Simulation summary

Q: What does HSE06@PBE give for Ge3Si3N8 (#166) (uniaxial strain ∥ [0001]: -1.2%)?
A: The computed band gap Eg is 3.95 eV.

Q: What does PBEsol give for ScAlN2 (scandium aluminum nitride) (#166)?
A: The computed band gap Eg is 0.46 eV.

Task: estimate the PBE+D3(BJ) result for BaCd4La (F-43m) (+1.5% uniaxial strain along [001]).
Answer: computed band gap Eg 0.00 eV

Q: What does rSCAN give for TaMoS4 (P-6m2) (-1.5% biaxial strain in the (0001) plane)?
A: The computed band gap Eg is 0.00 eV.

Q: What does HSE06 give for HgZnSe2 (mercury zinc selenide) (#160)?
A: The computed band gap Eg is 0.66 eV.

Task: estimate the HSE06@PBE result for corundum-type In2O3 (R-3c) (-2% biaxial strain in the (0001) plane).
Answer: computed band gap Eg 2.80 eV
As measured, unstrained In2O3 (corundum (α), R-3c) has an optical gap of 3.7 eV.

Task: estimate the HSE06@PBE result for NaLiTa2O6 (sodium lithium tantalum oxide) (#225).
Answer: computed band gap Eg 4.12 eV

Task: estimate the PBE result for PdIn3 intermetallic (#194).
Answer: computed band gap Eg 0.00 eV